N12 predicts that cubic Cs₂NaLuI₆ [Fm3̄m] (remark: without LO-TO splitting) has a highest-frequency Γ mode without LO–TO splitting of 134 cm⁻¹. r2SCAN+rVV10 gives tetragonal BaCdIn₃ [I4mm] a volume of 28.8 A^3/atom. SevenNet-l3i5 (machine-learned potential) gives tetragonal NiGe [P4/nmm] (on the lattice of NiSi) a lowest ω_opt(Γ) (< 0 if imaginary) of 124.0 cm⁻¹. LDA predicts that cubic VIrSn [F4̄3m] (remark: doubtful: the gap is so narrow that the bands may be inverted) has a mh* (harmonic average over directions) of 0.400 m₀.